Simulation summary

crystal, case, functional, remark, result
an antiparallel bilayer of SnSe2 on HfSe2 with its upper layer shifted 1/6 of the cell's long diagonal from AbC CbA stacking, "sites lettered from the bottom, anions in capitals, strained to a common lattice, AbC AcB is at 1/3", r2SCAN+rVV10, not checked against measurements, "total energy relative to the AbC AcB stacking 47.75 meV per unit cell; interlayer spacing d (between the facing atomic planes) 3.517 angstrom; Δφ (electrostatic potential in vacuum, above minus below) 42.0 mV"
an antiparallel bilayer of PtSe2 in AbC CbA stacking, "sites lettered from the bottom, anions in capitals", r2SCAN+rVV10, not checked against measurements, total energy relative to the AbC AcB stacking 109.26 meV per unit cell; interlayer spacing d (between the facing atomic planes) 3.860 angstrom
antiparallel bilayer SnS2 halfway between the AbC AcB and AbC BaC stackings, "anion sites in capitals, lowest plane first, at a biaxial strain of +4%", r2SCAN+rVV10, not checked against measurements, total energy relative to the AbC AcB stacking 21.65 meV per unit cell; interlayer spacing d (between the facing atomic planes) 3.132 angstrom
antiparallel bilayer of PtSe2 on SnS2 midway between AbC AcB and AbC BaC stacking, "stacking sequence read from the bottom up, capital letters denote anions, lattice-matched by strain", rev-vdW-DF2, not checked against measurements; sensitive to the choice of valence shells, total energy relative to the AbC AcB stacking 24.26 meV per unit cell; interlayer spacing d (between the facing atomic planes) 3.065 angstrom